First-principles data

Task: estimate the RPBE ΔSCF on r2SCAN+rVV10 geometries result for a surface Mo atom (bonded to 10 Mo, and to C of the adsorbate; level with the adsorbate-free surface's top heavy atom; one of 2 alike) beside the adsorbed product of the step Co(C5H5)(CO)* → Co(C5H5)* + CO* (earlier: CoCp(CO)2 dissociates at its bond to CO) on clean (110) surface of molybdenum (at a coverage of 0.89/nm²) (remark: its lab check passed, but had no case like this; the product may have lower forms).
Answer: binding energy of the Mo 3d5/2 photoemission line (zero at the Fermi level, calibrated using one measured line) 227.71 eV and Mo 3d5/2 binding energy shift relative to the substrate peak -0.18 eV